According to rev-vdW-DF2, Mo(NH3)F5 adsorbed on Mo/N-terminated β-Mo2N(001) has a net QTAIM charge on the adsorbate of -1.24 e, a change in work function due to adsorption of one adsorbate per 1.08 nm² of 0.46 eV and an ω_max of the adsorbate (harmonic) of 3489 1/cm. At the r²SCAN level, wurtzite AlN doped with 33.3% Sc on the cation sites ((0001) film, -1% biaxial strain, one Al32Sc16N48 SQS) (remark: not checked against measurements) shows a vL along c at constant D of 9.05 km s⁻¹. According to ωB97X-D3(BJ), gaseous SeH(iPr) (name: hydrido(isopropyl)selenium) has a distance between the central Se atom and a coordinating H atom of 1.464 angstrom, a distance between the central Se atom and a coordinating C atom of 1.961 angstrom and an angle subtended at Se by C and H of 96 °. According to HSE06 on r²SCAN geometries, a Zn atom (bonded to 4 O at 1.88 to 2.09 Å) in amorphous oxide of Ga and Zn in the atomic ratio 1:5 (undefected host, quenched structure no. 1) (remark: such values missed their lab check; a learned potential made the glass) has a QCC C_Q for Zn-67 of -25.8 MHz. According to r²SCAN, an In atom (neighbours O at 2.06, 2.10, 2.10, 2.14 and 2.29 Å; nearest metal Ga at 3.06 Å; 5.05 Å from the defect) at an O vacancy (charge +1; the missing O was bonded to 4 In; nearest metals In at 2.2 Å, In at 2.3 Å, In at 2.5 Å, In at 2.7 Å and Ga at 3.3 Å) in a-In–Ga–Zn–O with cation ratio In:Ga:Zn = 4:1:1 (remark: not checked against measurements; a learned potential made the glass; it may ionize in a larger cell; this method's Ga and In couplings were 30 to 70% too small in two measured radicals; the isotropic part lacks core polarization; this form is never the stable one in HSE06) has a ¹¹⁵In isotropic hyperfine coupling constant of 180 MHz, an A_min(¹¹⁵In) (hyperfine principal value of smallest magnitude) of 176 MHz, a middle eigenvalue of the In-115 hyperfine matrix (ordered by magnitude) of 177 MHz and a ¹¹⁵In hyperfine coupling tensor principal component (largest in magnitude) of 187 MHz. According to PBE0-D3(BJ)/SMD//B3LYP-D4, the reaction HF + Si(OH)(GeH3)2(SiH3) → SiF(OH)(GeH3)2 + SiH4 in aqueous solution (in pure water, 1 M undissociated molecules, continuum solvation only) (remark: checked against only a few measurements; the continuum hydrates HF too weakly) has a reaction free energy at 25 °C of -110.9 kJ/mol. At the HSE06 (partly with r²SCAN force constants) + T-matrix and Boltzmann transport level, a H atom occupying an O lattice site in cubic In2O3 (q = +1, n_def = 1 × 10²⁰ cm⁻³, no scattering by free carriers) (remark: the same calculation in r2SCAN missed its lab check on dopants that give free carriers; rough, as an atom is too loosely held to be harmonic) shows a lattice thermal conductivity at 300 K with defect scattering from the mass difference only of 12.7 W/m-K. At the r²SCAN on HSE06 geometries level, a pair made of a Fe atom occupying a Ga lattice site and a N vacancy in alpha-GaN (charge +3, spin 5/2, about C3v symmetry, nucleus: N with 4 Ga at 1.99 to 2.08 Å and 1 Fe at 2.33 Å, 2.33 Å from the atom with the most spin) (remark: in a test radical the isotropic part was over 25% off the all-electron value) shows an isotropic hyperfine parameter A_iso of ¹⁴N of 6.61 MHz and a nitrogen-14 anisotropic hyperfine parameter (A∥ − a)/2 of 1.21 MHz. According to PBEsol ΔSCF on r²SCAN+rVV10 geometries, a surface Ni atom (bonded to H and 5 Si, and to Si of the adsorbate; 0.2 Å above the adsorbate-free surface's top heavy atom) beside reacted SiH4 (split into SiH3 (on Ni and Si) and H (on Si)) on clean (010) face of orthorhombic NiSi (Pnma, shortest axis b) (coverage 0.89 × 10¹⁴ cm⁻²) (remark: its lab check passed, but had no case like this; the thin slab distorts; the surface is metastable, as it has a lower form; its calibration, in a metal, may not carry over; other products may be lower) has a Ni 2p3/2 core-level binding energy (CLBE, Fermi-level reference, aligned to one measured peak) of 853.16 eV. At the HSE06 level, amorphous In-Ga-Zn oxide (In:Ga:Zn = 3:1:2) (remark: a learned potential made the glass; not checked against measurements) shows a mean mn* of 0.241 m0. According to HSE06 (relaxed in HSE06) + transition-state theory with r²SCAN prefactors, H interstitial in 1:1:4 (In:Ga:Zn) amorphous In-Ga-Zn oxide (site-averaged value) (remark: a learned potential made the glass; not checked against measurements; in r2SCAN it would probably ionise first at some sites) has an order of magnitude (log10) of the per-second rate of the lowest-barrier H hop among the metals at 100 °C, charge state -1 of 3.4, an order of magnitude (log10) of the per-second rate of the lowest-barrier H hop among the metals at 250 °C, charge state -1 of 6.1 and an order of magnitude (log10) of the per-second rate of the lowest-barrier H hop among the metals at 400 °C, charge state -1 of 7.6. At the r²SCAN-D4//ωB97X-D3(BJ) level, dissociative electron capture by gaseous SF4 to give SF3 + F⁻ (remark: not checked against measurements) shows a thermochemical threshold Eth(0 K) of 0.67 eV. At the r²SCAN level, a Cr atom occupying a Ga lattice site in InGaZnO4 in P2/m, no. 10 (cation-ordered structure, total magnetic moment 2 μB for q = +1 and 3 μB for q = 0) (remark: from an extrapolated curve; such barriers missed their lab check, and real ones can be far lower) shows a Marcus electron-capture barrier, q = +1 of 0.13 eV, a classical barrier for hole capture at charge state 0 (configuration-coordinate diagram) of 0.03 eV and a Marcus barrier for valence-band hole capture by the 0 charge state of 0.03 eV. According to rev-vdW-DF2, cyclo[C(CH2CH3)(SiI)CHCHCHCH] adsorbed on Si-terminated CoSi2(111) has a shortest adsorbate-to-substrate Si–Co bond distance of 2.23 angstrom, a shortest Si_ads–Si_surf distance of 2.38 angstrom, a shortest adsorbate-to-substrate C–Si bond distance of 1.99 angstrom, a longest intra-adsorbate C-C bond length of 1.59 angstrom, an intramolecular C–Si bond length of the adsorbed species of 1.95 angstrom and an intramolecular Si–I bond length of the adsorbed species of 2.52 angstrom. According to HISS, interstitial Cl in amorphous In-Ga-Zn oxide (In:Ga:Zn = 2:2:1) (mean over sites, Fermi level at the conduction band minimum, against ½Cl2) (remark: a learned potential made the glass; not checked against measurements) has a formation energy in charge state -1 of -1.17 eV. According to r²SCAN+rVV10, wurtzite AlN doped with 4.17% Er on the cation sites (0 GPa, Al46Er2N48 quasirandom supercell, single configuration) has a volume per cation of 21.24 Å^3, a c/a of 1.597 and a mean internal coordinate u of 0.3824.